At the r2SCAN level, the (120) surface of CsGaOF2 (Pbcm) shows an E$_{surf}$ of 0.21 J/m^2.
According to r2SCAN with independent particles and r2SCAN's gap, where absorption reaches 1 per μm, Lu$_{2}$CaO$_{4}$ (Pnma) (gap: own, wavelength: 589, thickness: 500) (remark: 0.64 eV above the gap) has a threshold energy hν for an absorption coefficient of 1 per micron of 4.67 eV.
At the r2SCAN level, BeGe$_{3}$O$_{7}$ (Cmcm) shows a r2SCAN high-frequency relative permittivity of 3.55.
At the r2SCAN+rVV10 level, Ga3OCl5 (P-1) shows a G-modulus of 5 GPa and a Young's modulus (Y) of 12 GPa.
At the r2SCAN level, Be$_{2}$Ge$_{3}$O$_{8}$ (Pmn2$_{1}$) shows an atomic volume of 8.6 Å³/atom.
At the r2SCAN level, ZnCuSe$_{2}$ (P$\bar{4}$m2) shows an atomic volume of 21.4 Å³/atom.
At the r2SCAN+rVV10 level, Al$_{2}$KGeAs(0001) surface (P$\bar{3}$m1) (remark: may be polar) shows an E$_{surf}$ of 0.84 J/m^2.
According to r2SCAN+U+rVV10, MoOF$_{2}$ (Cmcm) (temperature: 300) (remark: without scattering by spins) has a phonon thermal conductivity κ$_{ph}$ in the direction where it is highest, from the Boltzmann equation with r2SCAN+U at room temperature of 9.57 W/(m K), a r2SCAN+U BTE mean phonon thermal conductivity at room temperature neglecting phonon-isotope scattering of 6.79 W/(m K), a κ$_{L}$ along a at room temperature (BTE, r2SCAN+U) of 9.57 W/(m K), a b-axis κ$_{L}$ at room temperature from the phonon BTE with r2SCAN+U of 1.94 W/(m K) and a κ$_{L}$ along c at room temperature (r2SCAN+U, phonon BTE) of 8.72 W/(m K).